Calculated properties

Within r2SCAN meta-GGA, the (310) surface of ErPO4 (space group I41/amd) is found to have a surface formation energy of 0.99 J/m².

Within r2SCAN meta-GGA, the (013) Nb5InC2 surface (space group No. 71) is found to have a surface formation energy of 2.14 J/m².